{"formula": "CsO3Br", "sg": "R3m", "case": "(11-20) surface, 6.4 Å film", "xc": "r²SCAN", "electron affinity [eV]": 1.79}
{"formula": "Sc4CP2", "sg": "Pbam", "case": "(010) surface, 15.5 Å film", "xc": "HSE06", "calculated energy band gap [eV]": 0.00}
{"formula": "FeSi2", "sg": "P4/mmm", "case": "(110) surface, 7.6 Å film", "xc": "r²SCAN", "electronic density of states near the Fermi level (within about 0.2 eV) [states/eV per atom]": 0.554}
{"formula": "Hf2Zr3Se10", "sg": "C2/m", "xc": "HSE06+D3", "calculated min. direct gap [eV]": 1.155}
{"formula": "(010)-oriented Sc5TiAs6 surface", "sg": "#12", "case": "17.0 Å thick film", "xc": "MACE-MPA-0 (machine-learned potential)", "surface energy per unit area [J/m²]": 1.22}
{"formula": "TiRh4Al3", "sg": "#123", "xc": "SOGGA", "electronic density of states near the Fermi level (within about 0.4 eV) [states/eV per atom]": 0.564}
{"formula": "InGa5AlSb7", "sg": "#1", "case": "pair arrangement: intermediate", "xc": "HSE06", "cell length a [angstrom]": 7.590, "lattice constant b [angstrom]": 7.591, "c-axis lattice parameter [angstrom]": 15.80, "minimum In–In separation [angstrom]": 6.204}
{"formula": "Zr4O", "sg": "#221", "xc": "AM05", "electronic density of states near the Fermi level (within about 0.4 eV) [states/eV per atom]": 0.850}
{"formula": "Pb7S3Se4", "sg": "C2/m", "case": "P substituting for S (site 1 of 2), 1 in 9", "xc": "PBEsol", "remark": "doubtful", "substitution energy E_sub [eV]": 1.82}
{"formula": "Ta5Te2", "sg": "I4/mmm", "xc": "rMS-RPBEl", "remark": "doubtful: it includes the strain energy of another functional's geometry", "enthalpy of formation [eV/atom]": -0.18}
{"formula": "TaNi9Sb2", "sg": "P4/mmm", "case": "Ti substituting for Ta, 1 in 4", "xc": "SOGGA", "substitution energy E_sub [eV]": -0.62}
{"formula": "In4Nb2VPO16", "sg": "Imm2", "xc": "PET-MAD-S 1.6+D3(BJ) (machine-learned potential)", "B0 [GPa]": 80}
{"formula": "Al2MoO6", "sg": "P42/mnm", "case": "(100) surface, 6.7 Å film", "xc": "GW (G0W0@r2SCAN)", "calculated energy band gap [eV]": 3.18}
{"formula": "Hf2IrPd", "sg": "#63", "xc": "r2SCAN+SOC", "remark": "doubtful: it includes the strain energy of another functional's geometry", "enthalpy of formation [eV/atom]": -0.88}
{"formula": "ScTiSnN", "sg": "#186", "xc": "r²SCAN", "volume per atom [Å^3/atom]": 15.5}
{"formula": "Cu5Ge", "sg": "#12", "case": "point defect Ge_Cu^0 (site 2 of 3), supercell of 36 atoms", "xc": "BEEF-vdW", "electronic density of states near the Fermi level (within about 0.4 eV) [states/eV per atom]": 0.288}
{"formula": "(001)-oriented ordered Cd0.5Hg0.5Te surface", "sg": "#62", "case": "12.1 Å thick film", "xc": "LDA", "ionization potential [eV]": 4.89}
{"formula": "LiAlPb2O6", "sg": "#146", "case": "point defect Hg_Li, 1 out of 4", "xc": "SCAN", "remark": "doubtful: it includes the strain energy of another functional's geometry", "substitution energy E_sub [eV]": 4.16}
{"formula": "Rb2ScAgF6", "sg": "Fm-3m", "case": "neutral Rb vacancy, 30-atom cell", "xc": "r²SCAN", "average outward breathing displacement of the defect's nearest neighbours [angstrom]": 0.108, "largest displacement of a host atom [angstrom]": 0.178}
{"formula": "Ga2Al5N7", "sg": "#12", "case": "point defect C_N (next to 4 Al and 2 Ga), 1 out of 21", "xc": "PBEsol", "remark": "doubtful: the moment doesn't fit the electron count, so bands are partly filled on this k-mesh", "calculated maximum gap around the Fermi energy [eV]": 2.532, "calculated electronic gap between occupied and empty levels [eV]": 0.000}
{"formula": "Au2AgIn2", "sg": "Pmmn", "case": "neutral In interstitial, 30-atom cell", "xc": "r²SCAN", "electronic density of states near the Fermi level (within about 0.4 eV) [states/eV per atom]": 0.309}
{"formula": "CaZrNb2O8", "sg": "#119", "xc": "GW (G0W0@HSE06)", "calculated energy band gap [eV]": 5.45}
{"formula": "kotulskite (PdTe)", "sg": "P63/mmc", "case": "(10-10) surface, 3.6 Å film", "xc": "HSE06", "E_vac − EF [eV]": 4.93}
{"formula": "SrTl2O2", "sg": "#166", "xc": "HSE06+D3", "calculated min. direct gap [eV]": 2.632}
{"formula": "(100)-oriented Ag2CdGeS4 surface", "sg": "#121", "case": "11.2 Å thick film", "xc": "r²SCAN", "surface energy per unit area [J/m²]": 0.68}
{"formula": "Ta2V", "sg": "#123", "xc": "PBEsol", "electronic density of states near the Fermi level (within about 0.4 eV) [states/eV per atom]": 1.458, "GH [GPa]": 57.87, "Hill Young's modulus EH [GPa]": 158.5, "elastic constant C11 [GPa]": 287.5, "elastic constant C12 [GPa]": 158.6, "elastic constant C13 [GPa]": 160.0}
{"formula": "GaAlBP3", "sg": "#8", "case": "point defect Li_i^0, supercell of 36 atoms", "xc": "MVS", "calculated maximum gap around the Fermi energy [eV]": 1.362, "calculated electronic gap between occupied and empty levels [eV]": 0.000}
{"formula": "Mg3BN3", "sg": "P63/mmc", "case": "Mn substituting for B, 1 in 6", "xc": "HSE06", "calculated maximum gap around the Fermi energy [eV]": 1.591, "calculated electronic gap between occupied and empty levels [eV]": 1.591, "net spin magnetisation per cell [μ_B]": 4, "largest local spin magnetic moment μ_spin [μ_B]": 3.309}
{"formula": "Hf4Ti2CN5", "sg": "P3m1", "case": "neutral C vacancy, 48-atom cell", "xc": "r2SCAN+SOC", "electronic density of states near the Fermi level (within about 0.4 eV) [states/eV per atom]": 0.327}
{"formula": "Mg7Sn", "sg": "I4/mmm", "xc": "PBEsol", "electronic density of states near the Fermi level (within about 0.2 eV) [states/eV per atom]": 0.367, "GH [GPa]": 23.08, "Hill Young's modulus EH [GPa]": 58.22, "elastic constant C11 [GPa]": 70.68, "elastic constant C12 [GPa]": 26.90, "elastic constant C13 [GPa]": 24.11}
{"formula": "stannite-type Cu2ZnSnSe4", "case": "point defect Si_Cu, 12.5% Si doping", "xc": "r²SCAN", "calculated electronic gap between occupied and empty levels [eV]": 0.000}
{"formula": "ordered Sr0.5Ca1.5Zn", "sg": "#99", "xc": "PET-MAD-S 1.6 (machine-learned potential)", "elastic constant C44 [GPa]": 17.20, "Voigt-Reuss-Hill Poisson ratio ν_VRH": 0.206, "polycrystalline longitudinal sound velocity [km/s]": 3.966, "S-wave velocity of the polycrystalline material [km/s]": 2.413, "elastic Debye temperature θD [K]": 250.0}